Simulation summary

r2SCAN+rVV10 predicts that the etch step (*Ge)GeH2F → *GeH + GeHF(g) (GeHF leaving) on hydrogen-terminated germanium (111) with one Ge-H bond per top-layer atom (in-plane cell area of 1.25 nm²) (remark: this method missed its lab check on barriers) has a reaction barrier of 1.62 eV and an overall barrier height (greatest energy of any state above any preceding one, desorption steps included) of 1.79 eV.

r2SCAN+rVV10 gives the reaction O-InCl2* + Sb(SiMe3)3 → O-InCl(Sb(SiMe3)2)* + SiMe3Cl (ligand swap with a co-reactant; following O-H* + InCl3 → O-InCl2* + HCl; the grafted In is bonded to one O and one OH of the surface) on α-cristobalite SiO2(101) surface with a single-silanol density of 4.9 nm⁻² (surface supercell of 1.63 nm²) (remark: not checked against measurements) an activation barrier relative to the adsorbed state of 1.12 eV, an energy of the transition state above the separated reactants of -0.47 eV and a barrier for the back reaction of the adsorbed products of 1.42 eV.

HSE06-D3(BJ)//r2SCAN+rVV10 with a ωB97M-V cluster correction predicts that the reaction N-H* + SnMe4 → N-SnMe3* + CH4 (first ligand exchange) on β-Si3N4(0001) surface with 6.0 NH2/nm² and 6.0 NH/nm² (simulation cell of area 1.50 nm²) (remark: r2SCAN+rVV10 missed its lab check on barriers) has an energy barrier relative to the adsorbed reactants of 2.02 eV, a ΔE_TS (vs. separated reactants) of 1.48 eV, a transition-state energy relative to the adsorbed products of 2.40 eV and an overall kinetic barrier (largest E_later − E_earlier over all pairs of states, counting desorption) of 2.02 eV.

RPBE//r2SCAN+rVV10 predicts that the reaction C2H5* + H* → C2H6(g) (recombinative desorption) at two top atoms that face each other across a trough (In-C2H5 and N-H) on otherwise clean InN(10-10) (1.61 nm² cell) (remark: r2SCAN+rVV10 missed its lab check on barriers) has a ΔE‡ (largest minimum-to-saddle-point energy rise) of 1.71 eV and a barrier for the back reaction of the adsorbed products of 0.89 eV.

ωB97M-V//r2SCAN+rVV10 gives the reaction Zn(C2H5)2(g) → ZnC2H5* + C2H5* (dissociative adsorption; ZnC2H5 goes to the Sb atom and C2H5 to the Ga atom) at two bonded surface atoms (bare Ga and bare Sb) on GaSb(110) surface without adsorbates (surface supercell of 1.58 nm²) (remark: r2SCAN+rVV10 missed its lab check on barriers) an activation barrier relative to the adsorbed state of 0.13 eV, an energy of the transition state above the separated reactants of -0.75 eV, an activation energy for the back reaction of 0.71 eV and a ΔE‡_overall, largest rise from any state to a subsequent one of 0.13 eV.

rev-vdW-DF2//r2SCAN+rVV10 gives the reaction SiH2Cl2(g) → SiHCl2* + H* (dissociative adsorption) at two top atoms that face each other across a trough (bare Si and bare Si) on otherwise H-covered Si(110) (1.25 nm² cell) (remark: r2SCAN+rVV10 missed its lab check on barriers; a barrierless path may exist) an activation barrier relative to the adsorbed state of -0.04 eV, an energy of the transition state above the separated reactants of -0.32 eV, an activation energy for the back reaction of 2.02 eV and a ΔE‡_overall, largest rise from any state to a subsequent one of 0.00 eV.

RPBE//r2SCAN+rVV10 gives the reaction PH2* → PH* + H* (decomposition of an adsorbed fragment; the group's H moves to a surface Si atom that is two bonds from its site) at the two atoms of one dimer (Si-PH2 and Si-H) on otherwise clean Si(001)-2×1 with one C atom in the nearest like top site not bonded to the site (surface supercell of 2.36 nm²) (remark: r2SCAN+rVV10 missed its lab check on barriers; a bare dimer is flat rather than buckled in some state) an activation energy E_a of 1.07 eV and an activation energy for the back reaction of 0.68 eV.

rev-vdW-DF2//r2SCAN+rVV10 predicts that the reaction WF6 → WF5* + F* (dissociative adsorption) on bare Rh(111) (0.99 nm² cell) (remark: r2SCAN+rVV10 missed its lab check on barriers; its electronic state is in doubt; r2SCAN+rVV10's magnetism here may be an artefact; the saddle covers only part of the step; the saddle may be that of another motion) has an activation barrier relative to the adsorbed state of 0.28 eV, an energy of the transition state above the separated reactants of 0.24 eV, an activation energy for the back reaction of 0.04 eV and a ΔE‡_overall, largest rise from any state to a subsequent one of 0.28 eV.

RPBE//r2SCAN+rVV10 predicts that the reaction SiMe2(NMe2)2 → SiMe2(NMe2)* + NMe2* (dissociative adsorption) on m-HfO2(-111) (clean) (surface supercell of 1.31 nm²) (remark: r2SCAN+rVV10 missed its lab check on barriers) has a ΔE‡ (largest minimum-to-saddle-point energy rise) of 0.59 eV and a reverse activation energy, taken as the largest rise from a minimum to a saddle point of 0.26 eV.